HSE predicts that rhombohedral Rb2Sn2O3 (#166) has a calculated largest gap near E_F of 2.073 eV and a calculated gap between the highest occupied and lowest unoccupied levels of 2.073 eV.